Computed values

## hexagonal K2CrF6
r2SCAN+rVV10 results
formation energy: -3.1 eV/atom

## NaYCdO3 (C2/m)
r2SCAN+rVV10 results
formation energy: -2.5 eV/atom

## VSiO4 (I41/amd)
r2SCAN results
formation energy: -2.6 eV/atom

## La2InSe4Cl (Pbam)
r2SCAN+rVV10 results
formation energy: -1.9 eV/atom